First-principles data

| formula | symmetry | functional | E_form [eV/atom] |
|---|---|---|---|
| orthorhombic Y2Mo3O12 | Pbcn | r²SCAN | -2.72 |